Simulation summary

formula & symmetry & system & method & remark & result \\
\hline
wurtzite CdO & P63mc & +1% uniaxial strain along [1-100] & DFT (PBEsol) & - & energy relative to the unstrained cell 0.225 meV/atom; uniaxial stress, positive in tension 0.480 GPa \\
tetragonal ordered Mg$_{0.5}$Zn$_{0.5}$S & I-42d & - & HSE06 hybrid DFT & - & theoretical band gap 3.94 eV \\
trigonal HfN$_{6}$VW$_{4}$ & P3m1 & - & DFT (PBEsol) & not the ground state; doubtful & lowest optical phonon at the zone centre (negative if imaginary) 32.88 cm⁻¹ \\
trigonal Ag$_{2}$As$_{2}$La & P-3m1 & - & DFT (PBEsol) & - & lowest optical phonon at the zone centre (negative if imaginary) 61.20 cm⁻¹; resistivity from phonons at 300 K (in the basal plane) 23.55 μΩ cm; resistivity from phonons at 300 K (along c) 23.27 μΩ cm; electron-phonon coupling constant λ 0.359; electrons' mean free path at 300 K 6.906 nm \\
stannite Ag$_{2}$CdGeSe$_{4}$ & I-42m & - & DFT (PBEsol) & - & formation energy -0.26 eV per atom \\
chalcopyrite As$_{2}$BeSi & I-42d & - & PET-OMat-S (machine-learned potential) & - & volume 19.4 Å³ per atom \\
tetragonal AsGeLaRu$_{2}$ & I4mm & - & vdW-DF3-opt1 & - & density of states within about 0.2 eV of the Fermi level 0.451 states/eV per atom \\
orthorhombic ordered ZnS$_{0.25}$Te$_{0.75}$ & Amm2 & - & r2SCAN meta-GGA & - & lowest optical phonon at the zone centre (negative if imaginary) 45.60 cm⁻¹ \\
ZnGeO3 & Amm2 & - & r2SCAN meta-GGA & - & formation energy -1.71 eV per atom \\
CdZn4SeTe4 & R3m & +2.4% biaxial strain in the (10-10) plane, other dimensions held & r2SCAN meta-GGA & - & lowest optical phonon at the zone centre (negative if imaginary) 28.08 cm⁻¹ \\
tetragonal Co$_{3}$Fe$_{2}$ & I4/mmm & - & MS1 & doubtful: it includes the strain energy of another functional's geometry & formation energy -0.25 eV per atom \\
tetragonal CdLiRbSe$_{2}$ & I-4m2 & - & PET-MAD-S 1.6+D3(BJ) (machine-learned potential) & - & formation energy -1.24 eV per atom \\
Ag2Zn2TeO6 & C2/m & at 16 GPa & TPSSh & - & theoretical band gap 0.94 eV \\
hexagonal SeTe$_{2}$ & P6$_{3}$mc & at 1.5 GPa & CHGNet 0.3.0+D3(BJ) (machine-learned potential) & - & lowest optical phonon at the zone centre (negative if imaginary) -36.45 cm⁻¹ \\
tetragonal AgCoTi$_{4}$ & P4/mmm & - & EAM (force field) & doubtful: it relaxed to a cell whose proportions differ from the given one's by over 8% & elastic constant C44 62.41 GPa; Poisson's ratio (Hill average) 0.352; longitudinal speed of sound in a polycrystal 5.103 km/s; transverse speed of sound in a polycrystal 2.437 km/s; elastic Debye temperature 319.7 K \\
tetragonal SSc$_{2}$ & P4/nmm & - & r2SCAN meta-GGA & without LO-TO splitting & highest zone-center phonon 348 cm⁻¹ \\